Simulation summary

Within PBE, a two-dimensional crystal of TiSnF₈ (+1% biaxial strain in its plane) is found to have a theoretical lowest direct band-gap energy E_dir of 4.007 eV. Cd₃InAlO₆ (R3m, #160) was studied in r2SCAN, where its hole effective mass (harmonic mean over directions) equals 1.013 m₀. Within PBEsol, Hf₂Ag (Cmmm, #65) is found to have an E_form of 0.1 eV per atom. CrWMoC₂ (R3m, #160) (on the lattice of TiWMoC2) was studied in r2SCAN, where its magnetization M equals 0.3 μ_B/atom. fluorite-type strontium fluoride (+1.6% biaxial strain in the (110) plane, other dimensions held) was studied in PBE, where its theoretical E_gap equals 6.8 eV. Nb4AlTe8 (F-43m) was studied in optB88-vdW (remark: doubtful), where its mean density of states in a window of roughly ±0.4 eV centred on E_F equals 0.595 states/eV per atom. Within PBEsol, TaWMo₂N₂ (P2₁/m, #11) (+3% uniaxial strain along [100]) is found to have a lattice parameter a of 6.271 angstrom, a lattice constant b of 3.009 angstrom, a lattice parameter c of 7.694 angstrom, a crystal density of 13.37 g/cm³, a mean nearest-neighbor separation of 2.140 angstrom and a d_min(W–first shell) of 2.175 angstrom. Ag₅CoSi₂O₈ (C2, #5) was studied in PBE+U, where its magnetization M equals 0.2 μ_B/atom. PdCo₃ (R3̄m, #166) (-0.75% biaxial strain in the (0001) plane) was studied in PBE, where its mean density of states in a window of roughly ±0.2 eV centred on E_F equals 1.155 states/eV per atom, its Fermi velocity averaged over the Fermi surface equals 2.899 10⁵ m/s, its spin polarization near the Fermi level equals -71.14 %, its maximum site-projected spin moment equals 1.764 μ_B, its E(ε) − E(0) equals 1.589 meV atom⁻¹ and its average in-plane stress (tensile positive) equals -3.023 GPa. Within PBE+D3(BJ), NaInBr4 (P3m1) is found to have a lattice parameter a of 4.151 angstrom, a lattice parameter c of 11.09 angstrom, a crystal density of 4.591 g/cm³ and a mean nearest-neighbor separation of 2.875 angstrom. ordered W₀.₂₅Mo₀.₇₅O₃ (Pm, #6) was studied in rev-vdW-DF2, where its d_min(O–first shell) equals 1.680 angstrom and its longest O bond length in the first coordination shell equals 1.955 angstrom. Ge₂BiSbTe₅ (P3m1, #156) was studied in rev-vdW-DF2, where its E_form equals -0.1 eV per atom.